Simulation summary

Compound & Space group & Method & Formation energy per atom [eV atom⁻¹] \\
\hline
KBa$_{2}$O(PO$_{4}$) & #140 & r²SCAN & -2.82 \\
Ti$_{5}$CuAu$_{2}$ & #123 & r²SCAN & -0.20 \\
ZnInO(PO$_{4}$) & #19 & r2SCAN+rVV10 & -2.13 \\
YAlTe & #164 & r²SCAN & -0.87 \\
cadmium perrhenate & #205 & HSE06 & -1.55 \\
Ag$_{16}$Cu$_{7}$Rh(PO$_{4}$)$_{8}$ & #1 & r²SCAN & -1.22 \\
LiGe6(BF4)N6F6 & P-3 & vdW-DF-cx & -1.51 \\
Nd$_{3}$Cu$_{3}$Sb$_{4}$ & #166 & r2SCAN+rVV10 & -0.82 \\